When Nb3TiO8 [Pmmm] is calculated with rSCAN (remark: doubtful: it includes the strain energy of another functional's geometry), the formation energy from the elements is -2.95 eV/atom.